Simulation summary

At the DFT (r2SCAN) level, CuSc4O7 (C2/m) shows a mean distance between the Sc site and its first-shell neighbors of 2.175 Å.
At the DFT (r2SCAN) level, Sc3AsOS2 (C2/m) shows a mean distance between the Sc site and its first-shell neighbors of 2.536 Å.